Simulation summary

monoclinic RhSbP (P2₁/c), (100) surface plane, top layer Sb, then Rh, from the bulk band edges by HSE06 => conduction band minimum below the vacuum level 4.27 eV